Simulation summary

Nb₃Mo₃AlSn (R3, no. 146); DFT (r2SCAN); resistivity times mean free path along worst axis 39.4 ×10⁻¹⁶ Ω m²
La₃Mg₇Ir₄ (C2/m, no. 12); DFT (r2SCAN); resistivity times mean free path along worst axis 35.6 ×10⁻¹⁶ Ω m²
Cu₃Zn₂Al₈ (Cmmm, no. 65); DFT (r2SCAN); resistivity times mean free path along worst axis 15.1 ×10⁻¹⁶ Ω m²
La₃Zn₃Ge (Imm2, no. 44); DFT (r2SCAN); resistivity times mean free path along worst axis 210 ×10⁻¹⁶ Ω m²